First-principles data

We ran r²SCAN on an O atom (neighbours Zn at 1.90 Å (which has 4 O), Zn at 1.92 Å (4 O), Zn at 1.96 Å (4 O), Zn at 2.16 Å (4 O); 3.8 Å from the defect) at an O vacancy holding one H (charge -1; as H on metal; the missing O was bonded to 2 In and 2 Zn; nearest metals Zn at 1.9 Å, In at 1.9 Å, Zn at 2.4 Å, In at 2.6 Å and Zn at 3.0 Å) in non-crystalline In-Zn oxide of metal composition In:Zn = 1:2 (remark: not checked against measurements; a learned potential made the glass; it may ionize in a larger cell; metals trap two of the electrons, and in HSE06 such forms are almost never as stable as charge +1; without the cell's charged background, about 0.2 eV higher per unit of positive charge; with the core hole its sign may differ) and found that its O 1s BE shift (initial state only) vs. mean O BE of the defect-free film is -0.04 eV and its initial-state oxygen 1s core-electron binding energy minus that of the same atom without the defect is 0.35 eV.